{"compound": "NaFeS2", "space_group": "R3", "method": "DFT-r2SCAN", "density [g/cm³]": 2.25, "energy above competing phases [meV/atom]": 67, "cohesive energy [eV/atom]": 3.75}
{"compound": "Rb2ThBr6", "space_group": "P-3m1", "method": "r2SCAN+rVV10", "density [g/cm³]": 4.53, "energy above competing phases [meV/atom]": 5, "cohesive energy [eV/atom]": 3.89}
{"compound": "Sr2CuO2Cl2 (strontium copper oxychloride)", "space_group": "I4/mmm", "method": "r2SCAN+rVV10", "density [g/cm³]": 4.68, "energy above competing phases [meV/atom]": -28, "cohesive energy [eV/atom]": 4.79}
{"compound": "KNaP2Zn2", "space_group": "P-3m1", "method": "DFT-r2SCAN", "density [g/cm³]": 3.21, "energy above competing phases [meV/atom]": -1, "cohesive energy [eV/atom]": 2.51}
{"compound": "F7LiV2", "space_group": "P-1", "method": "DFT-r2SCAN", "density [g/cm³]": 3.74, "energy above competing phases [meV/atom]": 68, "cohesive energy [eV/atom]": 4.91}
{"compound": "LiNi3", "space_group": "P63/mmc", "method": "DFT-r2SCAN", "density [g/cm³]": 7.19, "cohesive energy [eV/atom]": 3.80, "states at Fermi level [per eV per atom]": 0.616}
{"compound": "TlMnO4", "space_group": "Pnma", "method": "DFT-r2SCAN", "density [g/cm³]": 5.73, "energy above competing phases [meV/atom]": 112, "cohesive energy [eV/atom]": 4.00}
{"compound": "BiF6Tl", "space_group": "R-3", "method": "DFT-r2SCAN", "density [g/cm³]": 6.61, "energy above competing phases [meV/atom]": 226, "cohesive energy [eV/atom]": 3.30}
{"compound": "AuS2Tl", "space_group": "P21/c", "method": "r2SCAN+rVV10", "density [g/cm³]": 7.92, "energy above competing phases [meV/atom]": 20}
{"compound": "rhombohedral K2O3Sn2", "space_group": "R-3m", "method": "DFT-PBE", "density [g/cm³]": 3.84, "energy above competing phases [meV/atom]": 8, "cohesive energy [eV/atom]": 3.92, "experiment": "density = 3.98 g/cm³ (rhombohedral)"}
{"compound": "AsHThTi", "space_group": "P4/nmm", "method": "DFT-r2SCAN", "density [g/cm³]": 8.52, "energy above competing phases [meV/atom]": 58, "cohesive energy [eV/atom]": 4.90, "states at Fermi level [per eV per atom]": 0.51}
{"compound": "LiMoO2", "space_group": "C2/m", "method": "DFT-r2SCAN", "density [g/cm³]": 6.14, "energy above competing phases [meV/atom]": -9, "cohesive energy [eV/atom]": 5.31, "states at Fermi level [per eV per atom]": 0.11}